Simulation summary

PET-OMat-S (machine-learned potential) predicts that Mo incorporated on the Hf sublattice (MoHf) in orthorhombic CHfZr (Pmn21) (1 in every 8 substituted) has a ΔE_sub of 0.63 eV.

MACE-MPA-0+D3(BJ) (machine-learned potential) gives Nb substituting for Ti in Ba2ZrTiO6 (Fm-3m) (1 in 4) a ΔE_sub of 1.14 eV.